DFT results

Task: estimate the r2SCAN+rVV10 result for AgNb2Se4 (P3m1).
Answer: formation enthalpy -0.83 eV atom⁻¹